First-principles data

## TiGeO4 (Cmmm), element: Ti
r2SCAN, harmonic results
r2SCAN rms vibrational amplitude of Ti per Cartesian direction at 298 K: 0.064 angstrom